Simulation summary

r2SCAN meta-GGA run on HfNiGe [Pnma] finished: density = 11.33 g/cm³, energy above competing phases = 37 meV/atom, cohesive energy = 5.73 eV/atom, states at Fermi level = 0.12 per eV per atom
r2SCAN meta-GGA run on Gd₃O₄ [P3̄1m] finished: density = 8.17 g/cm³, energy above competing phases = 54 meV/atom, cohesive energy = 6.84 eV/atom
r2SCAN+rVV10 run on LaYNi₂Te₅ [C2] finished: formation energy = -1.0 eV/atom
r2SCAN+rVV10 run on Mg₃NTe₂ [I4/mmm] finished: formation energy = -0.7 eV/atom